Simulation summary

Q: What does HSE06 on r2SCAN geometries give for an O atom (of a hydroxyl; neighbours Ga at 1.98 Å (which has 4 O), Zn at 2.25 Å (5 O), In at 2.29 Å (6 O); H at 0.975 Å; 0.97 Å from the defect) at interstitial H (charge +1; as a hydroxyl; nearest metals Ga at 2.4 Å, Zn at 2.6 Å, Zn at 2.7 Å, In at 2.7 Å and Ga at 3.0 Å) in a-InGaZnO (In:Ga:Zn = 2:1:3) (remark: such values missed their lab check; a learned potential made the glass)?
A: The ¹⁷O quadrupolar coupling constant C_Q is -6.18 MHz and the ηQ is 0.74.

Task: estimate the LAK on r2SCAN geometries result for an O atom (bonded to 4 Zn; 3.09 Å from the defect) at an O vacancy with one H 3.5 Å away (charge -1; as H on metal; the missing O was bonded to 1 In and 3 Zn; the metals nearest to the vacant site are In at 1.6 Å, Zn at 1.9 Å, Zn at 2.6 Å, Zn at 2.6 Å and Zn at 3.0 Å) in amorphous In-Zn oxide (In:Zn = 1:5) (remark: such values missed their lab check; a learned potential made the glass; metals trap two of the electrons, and in HSE06 such forms are almost never as stable as charge +1; includes a lasting rearrangement of the glass).
Answer: ¹⁷O quadrupolar coupling constant C_Q 2.72 MHz

Task: estimate the LAK on r2SCAN geometries result for an O atom (bonded to 1 Ga and 2 Zn; 3.44 Å from the defect) at interstitial H (charge -1; as H on metal; nearest metals Ga at 1.7 Å, Ga at 1.8 Å, Ga at 2.8 Å, Ga at 3.0 Å and Ga at 3.6 Å) in amorphous GaZnO_x (Ga/Zn = 5/1) (remark: such values missed their lab check; a learned potential made the glass; usually not the lowest form at this charge; includes a lasting rearrangement of the glass).
Answer: ¹⁷O quadrupolar coupling constant C_Q 4.35 MHz

Q: What does HSE06 on r2SCAN geometries give for an O atom (bonded to 3 In and 1 Zn; 3.79 Å from the defect) at interstitial H (charge +1; as a hydroxyl; nearest metals In at 2.6 Å, In at 2.7 Å, In at 2.8 Å, Zn at 3.0 Å and In at 3.1 Å) in amorphous InZnO_x (In/Zn = 1/1) (remark: such values missed their lab check; a learned potential made the glass)?
A: The ¹⁷O quadrupolar coupling constant C_Q is -2.11 MHz.

Task: estimate the HSE06 on r2SCAN geometries result for an O atom (bonded to 2 In, 1 Ga and 1 Zn; 2.67 Å from the defect) at an O vacancy holding two H (charge 0; as two H on metals; the missing O was bonded to 1 In, 1 Ga and 2 Zn; nearest metals Ga at 1.6 Å, Zn at 1.9 Å, In at 2.5 Å, Zn at 2.7 Å and Zn at 3.4 Å) in a-InGaZnO (In:Ga:Zn = 4:2:3) (remark: such values missed their lab check; a learned potential made the glass).
Answer: ¹⁷O quadrupolar coupling constant C_Q -2.42 MHz

Q: What does LAK on r2SCAN geometries give for an O atom (bonded to 4 In at 2.13 to 2.30 Å) in amorphous InZnO_x (In/Zn = 5/1) (non-defective cell, melt-quench realization 5) (remark: such values missed their lab check; a learned potential made the glass)?
A: The ¹⁷O quadrupolar coupling constant C_Q is -1.49 MHz.

Task: estimate the LAK on r2SCAN geometries result for an O atom (bonded to 2 In and 2 Zn at 1.97 to 2.15 Å) in amorphous In-Ga-Zn oxide (In:Ga:Zn = 1:1:2) (defect-free, quenched sample 8) (remark: such values missed their lab check; a learned potential made the glass).
Answer: ¹⁷O quadrupolar coupling constant C_Q -2.06 MHz

Task: estimate the HSE06 on r2SCAN geometries result for an O atom (bonded to 2 Ga and 1 Zn; 3.87 Å from the defect) at an O vacancy (charge +2; the missing O was bonded to 1 Ga and 2 Zn; nearest metals Zn at 1.8 Å, Ga at 1.9 Å, Zn at 2.2 Å, Ga at 3.1 Å and Zn at 3.4 Å) in amorphous Ga-Zn oxide (Ga:Zn = 1:2) (remark: such values missed their lab check; a learned potential made the glass; includes a lasting rearrangement of the glass).
Answer: ¹⁷O quadrupolar coupling constant C_Q 4.66 MHz

Q: What does DFT (r2SCAN) give for an O atom (bonded to 1 In and 2 Ga; 3.99 Å from the defect) at an O vacancy holding two H (charge +2; as one H on metal and a hydroxyl; the missing O was bonded to 2 Ga and 2 Zn; nearest metals Zn at 1.5 Å, Ga at 1.9 Å, Zn at 2.2 Å, Ga at 2.3 Å and Ga at 3.3 Å) in amorphous In-Ga-Zn oxide (In:Ga:Zn = 1:3:2) (remark: such values missed their lab check; a learned potential made the glass)?
A: The ¹⁷O quadrupolar coupling constant C_Q is 5.44 MHz and the ηQ is 0.34.

Task: estimate the HSE06 on r2SCAN geometries result for an O atom (neighbours Ga at 1.87 Å (which has 5 O), In at 2.06 Å (5 O), In at 2.13 Å (6 O); 2.66 Å from the defect) at an O vacancy holding one H (charge -1; as H on metal; the missing O was bonded to 2 Ga and 1 Zn; nearest metals Zn at 1.6 Å, Ga at 1.7 Å, Ga at 1.9 Å, Ga at 3.2 Å and Ga at 3.2 Å) in a-InGaZnO (In:Ga:Zn = 1:4:1) (remark: such values missed their lab check; a learned potential made the glass; metals trap two of the electrons, and in HSE06 such forms are almost never as stable as charge +1).
Answer: ¹⁷O quadrupolar coupling constant C_Q 4.95 MHz and ηQ 0.48

Q: What does LAK on r2SCAN geometries give for an O atom (bonded to 3 Ga; 3.89 Å from the defect) at interstitial H (charge +1; as a hydroxyl; nearest metals Ga at 2.4 Å, Ga at 2.5 Å, Ga at 2.8 Å, Ga at 3.0 Å and Ga at 3.1 Å) in amorphous-phase Ga2O3 (remark: such values missed their lab check; a learned potential made the glass; includes a lasting rearrangement of the glass)?
A: The ¹⁷O quadrupolar coupling constant C_Q is 5.68 MHz.

Q: What does LAK on r2SCAN geometries give for an O atom (bonded to 2 In and 2 Ga; 3.94 Å from the defect) at an O vacancy (charge +2; the missing O was bonded to 3 Ga; nearest metals Ga at 2.1 Å, Ga at 2.3 Å, Ga at 2.7 Å, Ga at 2.7 Å and Ga at 3.8 Å) in amorphous InGaO_x (In/Ga = 1/5) (remark: such values missed their lab check; a learned potential made the glass)?
A: The ¹⁷O quadrupolar coupling constant C_Q is 2.60 MHz.